| compound | symmetry | system | theory | remark | defect formation enthalpy ΔH_f [eV] |
|---|---|---|---|---|---|
| ordered Cs0.5Rb0.5MgSb | P4mm | neutral Cs vacancy (V_Cs), 24-atom cell, from the pure elements | HSE06 | doubtful: it includes the strain energy of another functional's geometry | 2.1 |
| Ta4SiC2 | Cmcm | neutral Ta vacancy (4-fold site), 42-atom cell, from the pure elements | r²SCAN | - | 3.6 |
| Cs2ZnS2 | Ibam | neutral He interstitial (He_i), 30-atom cell, from the pure elements | MACE-MPA-0+D3(BJ) (machine-learned potential) | - | -0.1 |
| YScN2 | P2/m | neutral N vacancy (V_N) (site 2 of 4), 24-atom cell, from the pure elements | HSE06 | doubtful: it includes the strain energy of another functional's geometry | 3.4 |
| Hf12ZrAl3 | P4/mmm | neutral C interstitial (C_i), 32-atom cell, from the pure elements | r²SCAN | - | -1.2 |
| ordered Hf0.75Zr0.25Se1.5Te0.5 | P2/m | neutral Se interstitial (Se_i), 24-atom cell, from the pure elements | rev-vdW-DF2 | doubtful: it includes the strain energy of another functional's geometry | 1.8 |
| ordered In0.75Al0.25P0.625As0.375 | P1 | neutral P vacancy (V_P) (site 3 of 5), 32-atom cell, from the pure elements | r²SCAN | - | 2.8 |
| ordered Sc3SiTe1.5Se0.5 | P-1 | neutral Te on the Sc site (Te_Sc) (next to 1 Se, 2 Si and 3 Te), 36-atom cell, from the pure elements | rev-vdW-DF2 | doubtful: it includes the strain energy of another functional's geometry | 2.9 |
| MnAu2Al | P63/mmc | neutral O interstitial, 32-atom cell, from the pure elements | PBEsol | doubtful | -2.6 |
| NiAu7 | Fm-3m | neutral Ni vacancy, 32-atom cell, Ni-rich | rMS-RPBEl | doubtful: it includes the strain energy of another functional's geometry | 0.1 |
| antiperovskite Rb3AuO | - | neutral Ar interstitial (Ar_i), 40-atom cell, from the pure elements | r2SCAN+D3(BJ) | - | 0.7 |
| SnGe5 | P-3m1 | neutral Sn vacancy, 36-atom cell, Ge-rich | HSE06 | doubtful: it includes the strain energy of another functional's geometry | 0.5 |
| TaTi2SnSe8 | P3m1 | neutral Se vacancy (site 5 of 8), 36-atom cell, from the pure elements | rVV10 | - | 2.5 |
| MgZn3Si2O8 | Imm2 | neutral O vacancy (next to 1 Mg, 2 Si and 1 Zn), 28-atom cell, from the pure elements | PBEsol | - | 5.7 |
| ScMn6GaGe5 | P-6m2 | neutral Mn on the Ge site (Mn_Ge) (site 3 of 4), 39-atom cell, from the pure elements | LDA | doubtful: it includes the strain energy of another functional's geometry | 2.6 |
| ordered Hg0.5Zn0.5C2N2Se2 | P1 | neutral N interstitial (N_i), 28-atom cell, from the pure elements | HSE06 | - | 3.3 |